Task: estimate the r²SCAN result for La3Al2Ge3 (Cmcm).
Answer: Ge 4s electron count per atom (filled states) 1.3, normalized first moment of the occupied Ge 4s projected density of states about EF -8.65 eV, Ge 4p electron count per atom (filled states) 2.9 and normalized first moment of the occupied Ge 4p projected density of states about EF -2.68 eV

Q: What does r²SCAN give for Pt8Y2As (Amm2)?
A: The shear modulus μ is 53.5 GPa, the Young's modulus is 145 GPa, the transverse contraction ratio is 0.36, the calculated density is 14.9 g cm⁻³, the hydrostatic bulk modulus is 166 GPa and the universal anisotropy factor AU is 0.36.

Q: What does r²SCAN give for Y3Ir2AuIn3 (P-62m)?
A: The mean ε2 over 800–2500 nm (interband only, no Drude term) is 28.

Q: What does r2SCAN+rVV10 give for LaSr2N2 (R-3m)?
A: The visible transmittance T_vis at a film thickness of 10 nm is 60 %, the hyperbolic bandwidth is 0.58 eV and the mean ε2 over 800–2500 nm (interband only, no Drude term) is 1.0.

Q: What does r²SCAN give for Y3MgRh4 (R-3m)?
A: The EFG tensor eigenvalue Vzz for Mg is -0.18 ×10²¹ V/m², the Mg quadrupolar asymmetry parameter ηQ is 0.00, the magnitude of e²qQ/h at the Mg site is 0.857 MHz and the highest NQR transition frequency for Mg is 0.257 MHz.

Task: estimate the r²SCAN result for Ba2MnZrS6 (P21/c).
Answer: calculated density 4.41 g cm⁻³

Task: estimate the r²SCAN result for Ca3IrO6 (R-3).
Answer: mean Bader effective charge QB of Ca 1.59 e, mean Bader effective charge QB of Ir 2.29 e and mean Bader effective charge QB of O -1.18 e

Q: What does r²SCAN give for Ag3RhCa4 (R-3m)?
A: The Ca–Rh nearest-neighbor distance is 2.97 angstrom and the Ca–Ag nearest-neighbor distance is 3.04 angstrom.

Q: What does r2SCAN+rVV10 give for BiLa2Rb3Te6 (C2/m)?
A: The theoretical Eg^dir is 2.57 eV and the theoretical band gap with SOC is 1.68 eV.

Task: estimate the r²SCAN result for Zn3Pd8As2 (Cmmm).
Answer: As 4p electron count per atom (filled states) 3.5 and normalized first moment of the occupied As 4p projected density of states about EF -4.73 eV

Q: What does HSE06 give for CoNSe (C2/m)?
A: The theoretical bandgap energy is 0.96 eV.

Q: What does r2SCAN+rVV10 give for C5H5AgO4 (P21)?
A: The mean Bader effective charge QB of Ag is 0.68 e, the mean Bader effective charge QB of H is 0.07 e, the mean Bader effective charge QB of C is 0.76 e and the mean Bader effective charge QB of O is -1.21 e.

Q: What does r2SCAN shifted to the HSE06 gap give for ZnBa2N2 (I4/mmm)?
A: The index of refraction at 589 nm for light polarized perpendicular to the c-axis is 2.57 and the c-axis refractive index at 589 nm is 3.08.

Q: What does r²SCAN give for Cr4MoW5 (P4/mmm)?
A: The L* is 80, the a* value is -1, the b* coordinate in CIELAB colour space is -1 and the C*ab is 1.

Q: What does r²SCAN give for BiInMg6 (P4/mmm)?
A: The shear modulus μ is 21.6 GPa, the Young's modulus is 55.7 GPa, the transverse contraction ratio is 0.29, the calculated density is 4.24 g cm⁻³, the hydrostatic bulk modulus is 44.2 GPa and the universal anisotropy factor AU is 0.04.

Task: estimate the r2SCAN+rVV10 result for C4H10N12O2 (Cc).
Answer: electron density-of-states effective mass 13 mₑ, electron effective density of states (Nc) at room temperature 1.1e+21 per cm³, E_CB2 − E_CB1 0.00 eV, hole eff. mass 17 mₑ, density-of-states mass md* for holes 11 mₑ and valence-band effective DOS at room temperature 9.5e+20 per cm³

Task: estimate the r²SCAN result for CeB2C (R-3m).
Answer: C 2p electron count per atom (filled states) 3.1 and normalized first moment of the occupied C 2p projected density of states about EF -4.73 eV

Q: What does r²SCAN give for Ni9La3Si2 (Immm)?
A: The La 5d electron count per atom (filled states) is 2.3, the normalized first moment of the occupied La 5d projected density of states about EF is -2.69 eV, the La 4f electron count per atom (filled states) is 0.2, the normalized first moment of the occupied La 4f projected density of states about EF is -1.86 eV, the Ni 3d electron count per atom (filled states) is 8.9 and the normalized first moment of the occupied Ni 3d projected density of states about EF is -1.98 eV.

Q: What does r2SCAN+rVV10 give for Bi5In2Ba5 (C2/m)?
A: The stiffness matrix element C11 is 62.8 GPa, the stiffness matrix element C12 is 20.3 GPa, the stiffness matrix element C13 is 17.0 GPa, the stiffness matrix element C22 is 48.4 GPa, the stiffness matrix element C23 is 24.8 GPa and the stiffness matrix element C33 is 40.7 GPa.

Task: estimate the r²SCAN result for Ba2IrO6 (P63mc).
Answer: absolute local spin moment on Ir including SOC 0.32 Bohr magnetons and total spin magnetic moment with spin-orbit coupling 0.91 μB per formula unit

Q: What does r²SCAN give for Rh5Ca2SiB2 (P4/mbm)?
A: The interband ε2 at 3 eV is 11 and the interband ε2 at 5 eV is 7.8.

Q: What does r²SCAN give for AuTiZrN (Cmcm)?
A: The resistivity–mean free path product along the worst axis is 35.7 ×10⁻¹⁶ Ω m².

Q: What does r2SCAN+rVV10 give for AuCuRbCl6 (P1)?
A: The hole mass 16° off [10−1] is 10 mₑ, the hole mass 11° off [101] is 20 mₑ and the effective hole mass along a direction 9 degrees from the crystallographic b axis is 24 mₑ.

Task: estimate the r2SCAN+rVV10 result for GdNaTe4 (P4/nbm).
Answer: nearest-neighbour spacing d(Te–Te) 2.79 angstrom, Gd–Te nearest-neighbor distance 3.22 angstrom and Na–Te nearest-neighbor distance 3.35 angstrom